- Ba2Te2Se3S (Fmm2, No. 42): r2SCAN meta-GGA (remark: doubtful: the cell and its end members may not have kept one structure) energy of mixing from BaTeSe2 and BaTeS2 in the P4mm structure 6.896 meV/atom
- BaTeSeS (Pmm2, No. 25): DFT (PBEsol) (remark: doubtful: the cell and its end members may not have kept one structure) energy of mixing from BaTeSe2 and BaTeS2 in the P4mm structure 13.52 meV/atom
- Ba2Te2SeS3 (Fmm2, No. 42): RPA@r2SCAN (remark: doubtful: the cell and its end members may not have kept one structure) energy of mixing from BaTeSe2 and BaTeS2 in the P4mm structure 8.048 meV/atom